Computed values

Crystal, Case, Functional, Remark, Result
gas-phase reaction GaH3 → GaH + H2, -, ωB97M(2)//PBE0-D3(BJ), not checked against measurements, enthalpy change of the reaction at 298 K 74.2 kJ mol⁻¹
the gas-phase abstraction MoF6 + H → MoF5 + HF, -, CCSD(T)//ωB97X-D3(BJ), the same calculation in ωB97M-V missed its lab check on transition metals' reaction enthalpies, ΔH of reaction at 298 K -213.4 kJ mol⁻¹
the gas-phase protolysis ZrCl4 + H2O2 → Zr(OOH)Cl3 + HCl, -, ωB97M-V//ωB97X-D3(BJ), this method missed its lab check on transition metals' reaction enthalpies, "ΔH of reaction at 298 K -2.8 kJ mol⁻¹; ΔG_rxn (100 °C, 1 bar) -2.1 kJ mol⁻¹; ΔG_rxn (200 °C, 1 bar) -1.9 kJ mol⁻¹; ΔG_rxn (300 °C, 1 bar) -2.0 kJ mol⁻¹; ΔG_rxn (400 °C, 1 bar) -2.1 kJ mol⁻¹"
gas-phase reaction W(O)Et4 → W(O)HEt3 + C2H4, -, r2SCAN-D4//PBE0-D3(BJ), not checked against measurements, enthalpy change of the reaction at 298 K 85.4 kJ mol⁻¹
the gas-phase reaction Al(CH3CH(CH3)O)(CH3)2 + Si(O)(OSiH3)3 → Al(CH3CH(CH3)O)(CH2)(CH3) + Si(OH)(OSiH3)3, "second reactant: a molecular model of a non-bridging oxygen, which is an Si-O radical; surface modeled: silica", PBE0-D3(BJ)//ωB97X-D3(BJ), "not checked against measurements; the pair has a much lower bound form, so the molecule may stay on the site instead", ΔH of reaction at 298 K -91.3 kJ mol⁻¹
gas-phase reaction SiH3OC(CF3)(CHC(CF3)(O)) → SiH3OC(CF3)(CHCO) + CF3, -, rev-vdW-DF2//PBE0-D3(BJ), not checked against measurements, molar reaction enthalpy at 298 K 318.5 kJ mol⁻¹
gas-phase reaction Ru(allyl)2(cod) + H2 → Ru(allyl)H(cod) + propene, "cod: 1,5-cyclooctadiene", CCSD(T)//PBE0-D3(BJ), "not checked against measurements; a species has a lower, rearranged form", enthalpy change of the reaction at 298 K 73.2 kJ mol⁻¹
bimolecular gas-phase exchange TaBr5 + SiH2Cl2 → TaHBr4 + SiHBrCl2, -, ωB97M-V//ωB97X-D3(BJ), not checked against measurements, "ΔH of reaction at 298 K 19.6 kJ mol⁻¹; ΔG_rxn (100 °C, 1 bar) 12.1 kJ mol⁻¹; ΔG_rxn (200 °C, 1 bar) 10.0 kJ mol⁻¹; ΔG_rxn (300 °C, 1 bar) 7.8 kJ mol⁻¹; ΔG_rxn (400 °C, 1 bar) 5.6 kJ mol⁻¹"
"RhH(CO)3 + SiH2Cl2 → RhH2(SiHCl2)(CO)3 (gas phase, oxidative addition)", -, CCSD(T)//ωB97X-D3(BJ), the same calculation in ωB97M-V missed its lab check on transition metals' reaction enthalpies, ΔH of reaction at 298 K -78.5 kJ mol⁻¹
gas-phase reaction HCl + Si(OH)3(Si(OH)3) → SiH(OH)3 + SiCl(OH)3, "second reactant: a molecular model of an oxygen vacancy, which is an Si-Si bond; surface modeled: silica", r2SCAN-D4//ωB97X-D3(BJ), not checked against measurements, ΔH of reaction at 298 K -122.3 kJ mol⁻¹
the gas-phase reaction Pt(CH3)3Cp → Pt(CH3)Cp + C2H6, -, PBE0-D3(BJ), not checked against measurements; a ground state's spin is unsure, "molar reaction enthalpy at 298 K 91.5 kJ mol⁻¹; reaction entropy change, ΔSr, at 298 K and 1 bar 147 J/(mol K)"
gas-phase reaction RuOF3 → RuF3 + O, -, RPBE//PBE0-D3(BJ), not checked against measurements, molar reaction enthalpy at 298 K 453.2 kJ mol⁻¹
homogeneous gas-phase protolytic reaction between ZnCl2 and H2O2 producing Zn(OOH)Cl and HCl, -, PBE0-D3(BJ)//ωB97X-D3(BJ), -, ΔH of reaction at 298 K 93.7 kJ mol⁻¹
bimolecular gas-phase exchange MoOF4 + AlH(CH3)2 → MoH(O)F3 + Al(CH3)2F, -, ωB97M-V//ωB97X-D3(BJ), not checked against measurements, "ΔH of reaction at 298 K -88.2 kJ mol⁻¹; ΔG_rxn (100 °C, 1 bar) -95.2 kJ mol⁻¹; ΔG_rxn (200 °C, 1 bar) -97.1 kJ mol⁻¹; ΔG_rxn (300 °C, 1 bar) -98.9 kJ mol⁻¹; ΔG_rxn (400 °C, 1 bar) -100.8 kJ mol⁻¹"
protonolysis channel of the gas-phase Al(CH3)3 + HN(CH3)2 reaction leading to Al(N(CH3)2)(CH3)2 + CH4, -, PW6B95-D3(BJ)//ωB97X-D3(BJ), -, ΔH of reaction at 298 K -102.3 kJ mol⁻¹
gas-phase reaction GaH2(tBu) → GaH3 + Me2C=CH2, -, ωB97M(2)//PBE0-D3(BJ), not checked against measurements, enthalpy change of the reaction at 298 K 83.8 kJ mol⁻¹
gas-phase reaction Sc(MeCp)3 + HF → Sc(MeCp)2F + MeCpH, -, PBE0-D3(BJ), not checked against measurements, "enthalpy change of the reaction at 298 K -103.2 kJ mol⁻¹; ΔS(298 K, 1 bar) for the reaction 59 J/(mol K)"
the gas-phase reaction Si2H6 + H2O → SiH2(SiH3)(OH) + H2, -, CCSD(T)//PBE0-D3(BJ), -, enthalpy change of the reaction at 298 K -63.7 kJ mol⁻¹
gas-phase reaction HfCl3(NEtMe) → HfCl3(NHMe) + C2H4, -, ωB97M(2)//PBE0-D3(BJ), not checked against measurements, enthalpy change of the reaction at 298 K 91.4 kJ mol⁻¹
gas-phase protolysis Ni(acac)2 + CH3OH → Ni(CH3O)(acac) + Hacac, "Hacac: acetylacetone (enol), acac: acetylacetonate", PBE0-D3(BJ)//ωB97X-D3(BJ), the same calculation in ωB97M-V missed its lab check on transition metals' reaction enthalpies; a ground state's spin is unsure, ΔH of reaction at 298 K 99.0 kJ mol⁻¹
gas-phase reaction IrO2 → Ir + O2, -, RPBE//PBE0-D3(BJ), not checked against measurements; spin-orbit coupling is treated only roughly, molar reaction enthalpy at 298 K 483.5 kJ mol⁻¹
gas-phase protolysis ScCp3 + HCOOH → Sc(HCOO)Cp2 + CpH, -, r2SCAN-D4//ωB97X-D3(BJ), the same calculation in ωB97M-V missed its lab check on transition metals' reaction enthalpies, ΔH of reaction at 298 K -129.6 kJ mol⁻¹
gas-phase reaction RhF3 + NH3 → RhF2(NH2) + HF, -, PBE0-D3(BJ), not checked against measurements; a ground state's spin is unsure, "enthalpy change of the reaction at 298 K -56.2 kJ mol⁻¹; ΔS(298 K, 1 bar) for the reaction -5 J/(mol K)"
gas-phase reaction between MoF5 and SiH3 yielding MoF4 and SiH3F by abstraction, -, PW6B95-D3(BJ)//ωB97X-D3(BJ), the same calculation in ωB97M-V missed its lab check on transition metals' reaction enthalpies, ΔH of reaction at 298 K -238.9 kJ mol⁻¹
gas-phase reaction Si(CH3)3(NHSi(CH3)3) + C6H5OH → Si(CH3)3(OC6H5) + Si(CH3)3(NH2), "second reactant: a molecular model of a phenolic hydroxyl; surface modeled: an oxidised carbon mask, or a resist", PBE0-D3(BJ)//ωB97X-D3(BJ), not checked against measurements, ΔH of reaction at 298 K -29.8 kJ mol⁻¹
gas-phase reaction Y(OMe)3 + H2O → Y(OH)(OMe)2 + MeOH, -, ωB97M(2)//PBE0-D3(BJ), not checked against measurements, enthalpy change of the reaction at 298 K 5.2 kJ mol⁻¹
gas-phase reaction SbH2(OtBu) → SbH2(OH) + Me2C=CH2, -, PBE0-D3(BJ), not checked against measurements, "enthalpy change of the reaction at 298 K 65.2 kJ mol⁻¹; ΔS(298 K, 1 bar) for the reaction 172 J/(mol K)"
gas-phase reaction SiCl3N(C(CH3)(NCH(CH3)2))(CH(CH3)2) → SiCl3NHCH(CH3)2 + CH3CH(CH3)NCCH2, -, ωB97M(2)//PBE0-D3(BJ), not checked against measurements, molar reaction enthalpy at 298 K 142.3 kJ mol⁻¹
gas-phase protolysis Ru(EtCp)2 + N2H4 → Ru(NH2NH)(EtCp) + EtCpH, EtCpH: 1-ethylcyclopentadiene, ωB97M-V//ωB97X-D3(BJ), this method missed its lab check on transition metals' reaction enthalpies, "ΔH of reaction at 298 K 236.5 kJ mol⁻¹; ΔG_rxn (100 °C, 1 bar) 220.0 kJ mol⁻¹; ΔG_rxn (200 °C, 1 bar) 215.7 kJ mol⁻¹; ΔG_rxn (300 °C, 1 bar) 211.5 kJ mol⁻¹; ΔG_rxn (400 °C, 1 bar) 207.3 kJ mol⁻¹"
the gas-phase reaction SiI3CH2CHCH2 → CH2CHCH2 + SiI3, -, rev-vdW-DF2//PBE0-D3(BJ), not checked against measurements, molar reaction enthalpy at 298 K 251.7 kJ mol⁻¹
gas-phase reaction P(NHMe)3 → PH(NHMe)2 + HN=CH2, -, PBE0-D3(BJ), not checked against measurements, "enthalpy change of the reaction at 298 K 138.8 kJ mol⁻¹; ΔS(298 K, 1 bar) for the reaction 161 J/(mol K)"
"Ru(CH2CHCHCH2)(CO)2 + H2 → RuH2(CH2CHCHCH2)(CO)2 (gas phase, oxidative addition)", -, CCSD(T)//ωB97X-D3(BJ), "the same calculation in ωB97M-V missed its lab check on transition metals' reaction enthalpies; a species has a lower, rearranged form", ΔH of reaction at 298 K -33.4 kJ mol⁻¹